Simulation summary

Q: What does DFT-LDA give for a neutral N_Si center in hexagonal ordered Ge1.5Si1.5N4 (#174) (28 atoms per supercell, pure elements as reference) (remark: doubtful: it includes the strain energy of another functional's geometry)?
A: The formation enthalpy is 9.7 eV.